P4̅m2 InAlP2 with Se at 1.4×10²¹ cm⁻³ on 6.25% of P sites, ordered alloy, neutral dopants in a periodic supercell, undoped r2SCAN lattice parameters, without SOC by TASK on r2SCAN geometries (remark: not checked against measurements) → rigid-band EF − E_CBM of the pure host at equal electron concentration 0.275 eV, electronic density of states at EF from the undoped band structure, rigidly filled with the same number of conduction electrons 6.9e+21 per eV per cm³
HCOOH* → HCO* + OH* over Ru(0001) precovered with 1,3-cyclohexadiene at 1.9 nm⁻², 1.59 nm² cell, chd: 1,3-cyclohexadiene by optB88-vdW//rev-vdW-DF2 (remark: the same calculation in rev-vdW-DF2 missed its lab check on clean surfaces' barriers; an adsorbed state may be short-lived) → Ea,rev (from separately adsorbed products) 0.80 eV
bare 4H-SiC(11-20), C atom (bonded to 3 H and N; the lower in binding energy of 2 such) of intact adsorbed SiMe3(NMe2), coverage 0.93 per nm² by r2SCAN on r2SCAN+rVV10 geometries (remark: at best metastable, as a reacted form is lower) → ground-state partial charge on C from Bader analysis 0.25 e, C Bader charge (core-hole state, incl. hole charge) -0.83 e, increase in the adsorbate's Bader electron population with the core hole (an overestimate of the charge transfer) 0.19
OH-terminated α-cristobalite SiO2(101) with 4.9 single Si-OH groups per nm², band of the bend of OH bonded to Si (mixed with the bend of OH bonded to B; one mode per cell) at the reacting site after the step B-O-H* + Hf(NMe2)4 → B-O-Hf(NMe2)3* + HNMe2 (earlier: BCl3 binds at O-H and loses Cl as HCl, then H2O replaces the grafted group's Cl with OH, releasing HCl (twice)), 1.6 nm² per periodic cell by r2SCAN+rVV10 (remark: not checked against measurements; the product may have lower forms) → IIR per cell (E ⊥ surface) 62 km/mol
F_O defect in amorphous InGaZnO4 with a low mass density of 5.53 g cm⁻³, O site, original bond lengths Ga–O 1.90 Å, Zn–O 2.02 and 2.12 Å, In–O 2.11 Å, EF at the CBM, referenced to ½F2 and ½O2 by HISS (remark: a learned potential made the glass; not checked against measurements; one site in one model; it settled at another place or with other bonds) → energy of formation for charge state +1 -0.82 eV
bixbyite In2O3, F_{i}, spin magnetic moments of 1 and 0 μB in charge states 0 and -1, respectively by HSE → mass-weighted atomic displacement between the relaxed 0 and -1 charge states 5.68 amu^½ Å, maximum displacement of any atom between the q = 0 and q = -1 geometries 0.69 Å
monoclinic ZrO2 [P21/c], Ga on Zr's site next to N on O's site, charge +3, spin 1/2, on the O site with 3 Zr at a mean 2.09 Å, about C1 symmetry, nucleus: Zr with 7 O at 2.07 to 2.31 Å, 3.26 Å from the atom with the most spin by r2SCAN on HSE06 geometries (remark: the isotropic part is numerically unsure by about 3 MHz; the isotropic part lacks core polarization; in a test radical the isotropic part was over 25% off the all-electron value) → ⁹¹Zr isotropic hyperfine coupling constant -17.6 MHz
fluorinated α-Al2O3(1-102), with 8.2 terminal F and 8.2 bridging F per nm², etch step *AlF + *O + HF(g) + HF(g) → *AlF-F + *O-H + HF(g), where F is shared with Al (HF splitting its H-F bond over AlF and O, with a second HF as the proton's relay), at a site with one Al that starts bonded to O at 1.83, O at 1.85, O at 1.88, O at 1.94, O at 2.00 and F at 1.93 Å, 1.22 nm² cell by HSE06-D3(BJ)//r2SCAN+rVV10 (remark: not checked against measurements; the surface is metastable, as it has a lower form) → co-adsorption energy of the two reactant molecules (negative if bound) -2.04 eV
cyclo[C(CH2O)CHCHCHCH]* → cyclo[C(CHO)CHCHCHCH]* + H* on Ir(100) by rev-vdW-DF2 (remark: not checked against measurements) → reaction energy for separately adsorbed reactants and products -0.05 eV
an O vacancy near the interface of HfO2/SiO2 on Si(110), 0.9 Å into the amorphous HfO2 from interface 2, the first interface of SiO2 with HfO2, total charge +1, reaction: H in the O vacancy → the vacancy + H on a nearby anion by r²SCAN (remark: one path at one site in one model; the products have a lower arrangement; not checked against measurements) → reverse barrier 1.29 eV, EFS − EIS 1.88 eV
monoclinic HfO2 [P2_1/c], (La_{Hf} + N_{O}) complex, charge -1, spin 1/2, on the O site with 4 Hf at a mean 2.20 Å, about C1 symmetry, nucleus: O with 2 Hf at 1.97 to 2.05 Å and 1 La at 2.23 Å, 4.45 Å from the atom with the most spin by HSE (remark: this charge is never the stable one) → local p-channel spin population (PAW-sphere projection) 0.014 electrons
aqueous cleavage of the Ge-Ge bond of Ge(OH)-Ge at a corner of a ten-atom cage cut from germanium and capped with H, as on a (111) face (a cluster model of germanium) by F⁻, reactants plus 3 explicit H2O, etchant conc. 1 M, direct non-adduct route by r2SCAN-D4/SMD//B3LYP-D4 (remark: this method missed its lab check; ωB97M-V's barriers for Ge and SiGe are far above those from measured etch rates) → largest free energy barrier at 25 °C measured from the reactants or any preceding minimum 121.7 kJ/mol, log10 of the Eyring rate constant per bond (s⁻¹) at 25 °C and 1 M etchant -8.5